DFT results

We ran DFT (r2SCAN) on the (11-23) surface of Na4CaSc(PO4)3 (R3c) (remark: perhaps lowered by a distortion) and found that its surface energy is 0.7 J/m2.

We ran HSEsol on Cs₁₆Ag₈Bi₇IrBr₄₈ (I4/m) and found that its formation energy is -1.2 eV/atom.

We ran DFT (r2SCAN) on Hf₅Ti₂Sn₂N₆ (P3̄m1) and found that its net magnetic moment is 0.0 μB/atom.

When interstitial H in LiMg₂InO₄ (I4/mmm) is calculated with the study of a defect in DD-RSH-CAM (with r2SCAN+rVV10's lattice and size correction), the interstitial hydrogen's donor level below the conduction-band bottom, by DD-RSH-CAM is 0.44 eV, the defect's acceptor level by DD-RSH-CAM, above the valence-band top is 5.43 eV, the defect's deepest level by DD-RSH-CAM, from the nearer band edge is 0.44 eV and the formation energy of interstitial H⁺ at the valence-band top, from H2 gas, by DD-RSH-CAM is -2.32 eV.